First-principles data

Task: estimate the r2SCAN result for monoclinic Mg2Cd2SeTe3 (#6).
Answer: a 7.388 Å, unit cell dimension b 4.521 Å, c 7.817 Å, calculated density 4.676 g/cm^3, average nearest-neighbor distance ⟨dNN⟩ 2.713 Å and conventional-cell β 90.16 degrees

Task: estimate the r2SCAN result for Cl substituting for S in Zr2AgS4 (Fd-3m) (1 in 32).
Answer: a 10.73 Å, ⟨d⟩ from the doped site to its 4 NNs 2.785 Å and volumetric strain based on volume per atom 0.248 %

Task: estimate the r2SCAN result for hexagonal V2Fe3Ge (#194).
Answer: a 4.693 Å and c 7.791 Å

Q: What does HSE06 give for antimony replacing sulfur (site 2 of 10) in triclinic AgZn3InS5 (#1) (1 of 20 replaced)?
A: The a is 6.524 Å, the unit cell dimension b is 6.808 Å, the c is 10.55 Å, the ⟨d⟩ from the doped site to its 4 NNs is 2.616 Å and the volumetric strain based on volume per atom is 1.912 %.

Task: estimate the r2SCAN result for phosphorus replacing carbon in hexagonal La5Pb3C (#193) (1 of 4 replaced).
Answer: a 9.565 Å, c 7.211 Å, ⟨d⟩ from the doped site to its 6 NNs 2.935 Å and volumetric strain based on volume per atom 1.795 %

Q: What does r2SCAN give for manganese replacing titanium (14-fold site) in hexagonal Ti6CoGa2 (#189) (dopant: Mn, 5.56%)?
A: The a is 7.285 Å, the c is 3.081 Å, the ⟨d⟩ from the doped site to its 2 NNs is 2.478 Å and the volumetric strain based on volume per atom is -0.654 %.

Q: What does PBEsol give for a (110)-oriented film of MgPd2Cu (approximately 11 Å thick)?
A: The a is 4.295 Å, the unit cell dimension b is 6.074 Å, the average nearest-neighbor distance ⟨dNN⟩ is 2.593 Å and the thickness excluding van der Waals radii is 8.918 Å.

Task: estimate the r2SCAN result for In substituting for Si in monoclinic Cu2SiS3 (Cc) (1 in 6).
Answer: a 6.382 Å, unit cell dimension b 11.15 Å, c 6.359 Å, ⟨d⟩ from the doped site to its 4 NNs 2.457 Å and volumetric strain based on volume per atom 2.438 %